Simulation summary

Task: estimate the r2SCAN+SOC result for TlGeSbI6 (P312).
Answer: formation energy per atom -0.6 eV/atom

Task: estimate the HSE12 result for MgZn<sub>2</sub>SeTe<sub>2</sub> (I-4m2, no. 119).
Answer: highest Γ-point phonon frequency of the simulation cell 302.0 cm⁻¹